Calculated properties

Cd5SSe2Te2 [Cm] was studied in DFT-HSE06, where its closest atom–atom distance equals 2.565 Å. Within PET-OMAD-S (machine-learned potential), Zr2Sn3PtSe6Te6 [Cm] (remark: doubtful: it includes the strain energy of another functional's geometry) is found to have a formation energy referenced to the P3m1 phases of ZrPt2Se3Te3 and ZrSn2Se3Te3 of -10.50 meV/atom. Within TASK, a Li4SeO5(001) slab [C2/c] (3.9 Å thick) is found to have an electron affinity of 0.93 eV. A neutral O interstitial in TiTaW2 [F-43m] (32-atom cell) was studied in HISS, where its density of states N(E) averaged over approximately E_F ± 0.4 eV equals 0.715 states/eV per atom. a Rb3As2(110) slab [C2/c] (6.3 Å thick) was studied in DFT-PBEsol, where its density of states N(E) averaged over approximately E_F ± 0.2 eV equals 0.529 states/eV per atom. Within DFT-PBEsol, In substituting for Pt in Pt3Al [Pm-3m] (1 in 24) is found to have a density of states N(E) averaged over approximately E_F ± 0.4 eV of 0.489 states/eV per atom. a Ni3Ge2(0001) slab [R-3m] (12.2 Å thick) was studied in TASK, where its density of states N(E) averaged over approximately E_F ± 0.2 eV equals 0.557 states/eV per atom. Within HSE06+D3, LaH2I [P-3m1] is found to have a calculated widest band gap in the vicinity of the Fermi level of 2.985 eV and a calculated gap between the highest occupied and lowest unoccupied levels of 2.985 eV. A Cr dopant on a Co site in full-Heusler FeCo2Ge (substitution level 1/16) was studied in DFT-r2SCAN (remark: doubtful), where its unit-cell edge length a equals 5.711 Å, its mean distance between the dopant and its 8 nearest neighbours equals 2.485 Å and its relative change in mean atomic volume equals 0.397 %. a V4N2PAs(11-20) slab [P-6m2] (4.5 Å thick) was studied in HSEsol, where its density of states N(E) averaged over approximately E_F ± 0.2 eV equals 0.243 states/eV per atom. FeCuAl [P4/nmm] was studied in PBEsol+DMFT, where its highest long-lived on-site d-electron moment in the paramagnetic (PM) phase equals 1.318 μ_B, its maximum equal-time d-shell moment equals 2.103 μ_B and its mass enhancement factor equals 3.090. a BaMg3(10-11) slab [P63/mmc] (8.2 Å thick) was studied in DFT-HSE06, where its E_vac − E_F equals 2.88 eV.